{"formula": "zirconium gold gallium nitride Zr4AuGaN2", "sg": "P-6m2, No. 187", "xc": "r2SCAN", "ε″ (interband, 3 eV)": 14, "ε″ (interband, 5 eV)": 6.4}
{"formula": "intermetallic Pd5Bi", "sg": "Cmme, No. 67", "xc": "r2SCAN", "ε″ (interband, 3 eV)": 10, "ε″ (interband, 5 eV)": 6.4}
{"formula": "barium nickel antimonide BaNiSb2", "sg": "Fmm2, No. 42", "xc": "r2SCAN+rVV10", "ε″ (interband, 0.5 eV)": 44, "ε″ (interband, 0.75 eV)": 30, "ε″ (interband, 1 eV)": 16, "ε″ (interband, 1.25 eV)": 13, "ε″ (interband, 1.5 eV)": 16, "ε″ (interband, 2 eV)": 12}
{"formula": "CaPdAlGe2", "sg": "I-4m2", "xc": "r2SCAN", "ε″ (interband, 0.5 eV)": 9.9, "ε″ (interband, 0.75 eV)": 10, "ε″ (interband, 1 eV)": 13, "ε″ (interband, 1.25 eV)": 15, "ε″ (interband, 1.5 eV)": 18, "ε″ (interband, 2 eV)": 17}
{"formula": "intermetallic Sc2NiGa3", "sg": "Cm, No. 8", "xc": "r2SCAN", "ε″ (interband, 0.5 eV)": 59, "ε″ (interband, 0.75 eV)": 43, "ε″ (interband, 1 eV)": 30, "ε″ (interband, 1.25 eV)": 25, "ε″ (interband, 1.5 eV)": 24, "ε″ (interband, 2 eV)": 17}
{"formula": "zirconium platinum germanide ZrPtGe", "sg": "Pnma, No. 62", "xc": "r2SCAN", "ε″ (interband, 3 eV)": 17, "ε″ (interband, 5 eV)": 10}
{"formula": "Ba2RhN2", "sg": "I4/mmm", "xc": "r2SCAN", "ε″ (interband, 0.5 eV)": 3.5, "ε″ (interband, 0.75 eV)": 3.8, "ε″ (interband, 1 eV)": 2.7, "ε″ (interband, 1.25 eV)": 2.9, "ε″ (interband, 1.5 eV)": 3.0, "ε″ (interband, 2 eV)": 5.1}
{"formula": "intermetallic LaCu2Ga2", "sg": "P4/nmm, No. 129", "xc": "r2SCAN", "ε″ (interband, 3 eV)": 8.0, "ε″ (interband, 5 eV)": 8.3}
{"formula": "nickel niobium sulfide Ni2Nb9S6", "sg": "P-62m, No. 189", "xc": "r2SCAN", "ε″ (interband, 0.5 eV)": 40, "ε″ (interband, 0.75 eV)": 28, "ε″ (interband, 1 eV)": 32, "ε″ (interband, 1.25 eV)": 26, "ε″ (interband, 1.5 eV)": 29, "ε″ (interband, 2 eV)": 19}
{"formula": "intermetallic Nb2Ni4Zn3", "sg": "P-3m1, No. 164", "xc": "r2SCAN", "ε″ (interband, 3 eV)": 22, "ε″ (interband, 5 eV)": 6.7}
{"formula": "intermetallic Sr4SnBi", "sg": "P4/mmm, No. 123", "xc": "r2SCAN", "ε″ (interband, 3 eV)": 14, "ε″ (interband, 5 eV)": 5.2}
{"formula": "intermetallic MnNi3", "sg": "C2/m, No. 12", "xc": "r2SCAN", "ε″ (interband, 0.5 eV)": 42, "ε″ (interband, 0.75 eV)": 30, "ε″ (interband, 1 eV)": 31, "ε″ (interband, 1.25 eV)": 30, "ε″ (interband, 1.5 eV)": 26, "ε″ (interband, 2 eV)": 19}